Simulation summary

BaBe$_2$Sb$_2$ [I4/mmm] was studied in r2SCAN meta-GGA, where its N(E) within ~0.2 eV of E$_F$ equals 0.043 states/eV per atom.
Within MACE-MPA-0 (machine-learned potential), Nb4Ti3Mo2 [P-3m1] is found to have an elastic constant C$_{44}$ of 35.44 GPa, a Voigt-Reuss-Hill Poisson ratio ν$_{VRH}$ of 0.412, a longitudinal acoustic velocity (polycrystalline average) of 4.982 km s⁻¹, a polycrystalline shear wave velocity of 1.927 km s⁻¹ and a Debye temperature (elastic) of 252.3 K.